Computed values

When AlGaSn₄Y₄ in Pmmn, No. 59 (2:2 superlattice) is calculated with HSE06 (remark: doubtful: it includes the strain energy of another functional's geometry), the enthalpy of formation is -0.69 eV per atom.